[PET-MAD-S 1.6 (machine-learned potential)] InCd2SbS4Br2 (Cm, No. 8): volume = 27 Å³/atom
[r2SCAN] In4Ga2P3As3 (Cm), neutral Ga-on-In antisite (site 3 of 4), 36-atom cell: mean outward shift of the defect site's first shell of neighbours = -0.144 Å, largest shift of a host atom = 0.147 Å
[r2SCAN] InBPAs(11-20) surface (P3m1, No. 156), 3.7 Å slab (remark: doubtful: it includes the strain energy of another functional's geometry): surface energy = 0.3 J/m2
[PBEsol] HfTi3O8 (Cmmm): lattice constant a = 6.567 Å, lattice constant b = 6.609 Å, lattice constant c = 6.042 Å